DFT results

rev-vdW-DF2 predicts that a bilayer of α-In2Se3-type Al2Se3 (fourfold side down) midway between AbBcA BcCaB and AbBcA CaAbC stacking (sites lettered from the bottom, anions in capitals) (remark: not checked against measurements; rough, as the gap is nearly or fully closed; sensitive to the choice of valence shells) has an energy relative to the AbBcA BcCaB stacking of 18.17 meV per unit cell and a d_int (distance between the layers' facing atomic planes) of 3.368 Å.